crystal; symmetry; method; theoretical electronic band gap [eV]
Cs2RbScBr6; Pmmn; HSE06; 4.72